Compound & Symmetry & System & Method & Remark & Result \\
\hline
NiRuAl$_2$ & I-4m2 & - & hybrid DFT (HSE06) & without LO-TO splitting & top zone-centre optical mode 381 cm^-1 \\
BaNi3Ga2 & P6/mmm & - & DFT-PBEsol & - & single-crystal elastic constant C33 190.6 GPa; single-crystal elastic constant C44 51.13 GPa; direction-averaged ω$_p$ 4.306 eV; in-plane Drude plasma frequency 2.618 eV; ω$_p$ ∥ c 6.473 eV; direction-averaged ρλ 16.07 10⁻¹⁶ Ω m² \\
In$_4$P$_2$AsSb & P3m1 & (0001)-plane biaxial strain: -2% & vdW-DF2 & without LO-TO splitting & top zone-centre optical mode 275 cm^-1 \\
Hf$_2$Mo & P-3m1 & - & hybrid DFT (HSE06) & - & single-crystal elastic constant C33 226.5 GPa; single-crystal elastic constant C44 44.05 GPa; polycrystalline Poisson's ratio ν (Hill average) 0.359; longitudinal wave speed c$_L$ in a polycrystal 3.967 km/s; polycrystalline shear wave velocity 1.860 km/s; elastic Debye temperature θ$_D$ 231.0 K \\
ZnAlPO & Pca2$_1$ & - & r2SCAN0 & - & computed band-gap energy 3.23 eV \\
ordered AlP$_{0.5}$As$_{0.5}$ & P-4m2 & (110)-plane biaxial strain: -3% & DFT (r2SCAN) & - & computed E$_g$ (direct) 1.533 eV \\
TaZrVN$_3$ & P-6 & lattice fixed to that of TaNbVN$_3$ & DFT (r2SCAN) & - & average nearest-neighbor distance 2.083 angstrom; average of the 3 shortest interatomic distances from the Zr site 2.105 angstrom \\
wurtzite gallium monoarsenide & - & (11-20)-plane biaxial strain: -1.5% & DFT-PBEsol & - & energy relative to the unstrained structure 5.129 meV per atom; average in-plane stress (tensile positive) -2.332 GPa \\